First-principles data

Crystal & Case & Method & Remark & Germanium-73 quadrupole coupling constant (QCC) [MHz] & EFG asymmetry parameter η & Integrated spin magnetization in the atom's Voronoi volume [electrons] & Atomic s spin population ρ_s (PAW sphere) [electrons] & Local p-channel spin population (PAW-sphere projection) [electrons] & d-orbital spin population in the atom's PAW sphere [electrons] \\
\hline
tetragonal germanium oxide & vacant O site, charge +1, spin 1/2, about C2v symmetry, nucleus: Ge with 6 O at 1.87 to 1.95 Å, 3.41 Å from the atom with the most spin & DFT-HSE06 & this charge is never the stable one & 18.1 & 0.68 & 0.018 & 0.010 & 0.010 & 0.003 \\